First-principles data

According to HSE06+BSE, α-BaHfP2O8 has a binding energy of the lowest direct exciton of 1.333 eV, an energy of the lowest bright exciton of 5.671 eV and a refractive index at 589 nm with excitons of 1.771. At the HSE06+BSE level, Ca2LaTaO6 (R-3, no. 148) (remark: doubtful) shows a binding energy of the lowest direct exciton of 0.905 eV, an energy of the lowest bright exciton of 4.968 eV and a refractive index at 589 nm with excitons of 2.120. At the HSE06+BSE level, NaYAs2O7 (C2, no. 5) (-1% uniaxial strain along [100]) shows a binding energy of the lowest direct exciton of 1.171 eV, an energy of the lowest bright exciton of 4.742 eV and a refractive index at 589 nm with excitons of 1.807. At the HSE06+BSE level, RbLiTeO4 (I-4, no. 82) shows a binding energy of the lowest direct exciton of 2.433 eV and an energy of the lowest bright exciton of 3.437 eV. At the HSE06+BSE level, ordered Cs0.5Rb0.5O (Imm2, no. 44) shows a binding energy of the lowest direct exciton of 1.311 eV and an energy of the lowest bright exciton of 2.070 eV. According to HSE06+BSE, Na4OBrI (I4mm, no. 107) has a binding energy of the lowest direct exciton of 0.634 eV, an energy of the lowest bright exciton of 2.906 eV and a refractive index at 589 nm with excitons of 1.959. At the HSE06+BSE level, yttrium orthovanadate (Cmcm, no. 63) shows a binding energy of the lowest direct exciton of 1.452 eV, an energy of the lowest bright exciton of 3.653 eV and a refractive index at 589 nm with excitons of 2.021. As measured, YVO4 (zircon type, I41/amd) has a refractive index of 1.98 (at 589 nm, synthetic). At the HSE06+BSE level, magnesium fluoride (Fd-3m, no. 227) shows a binding energy of the lowest direct exciton of 3.212 eV, an energy of the lowest bright exciton of 5.877 eV and a refractive index at 589 nm with excitons of 1.229. In the lab, MgF2 (P42/mnm) shows a refractive index of 1.34 (polycrystal, at 5000 nm). At the HSE06+BSE level, sodium cadmium phosphate (I-4, no. 82) (-3% biaxial strain in the (100) plane) shows a binding energy of the lowest direct exciton of 1.192 eV, an energy of the lowest bright exciton of 4.571 eV and a refractive index at 589 nm with excitons of 1.678. According to HSE06+BSE, Cs2Na3LiF6 (C2, no. 5) has a binding energy of the lowest direct exciton of 1.595 eV, an energy of the lowest bright exciton of 6.528 eV and a refractive index at 589 nm with excitons of 1.564. According to HSE06+BSE, K3NbO4 (Imm2, no. 44) has a binding energy of the lowest direct exciton of 1.169 eV and a refractive index at 589 nm with excitons of 1.697. According to G0W0+BSE, Mg6ZrS8 (Fm-3m, no. 225) has a binding energy of the lowest direct exciton of 0.508 eV, an energy of the lowest bright exciton of 3.308 eV and a refractive index at 589 nm with excitons of 2.449.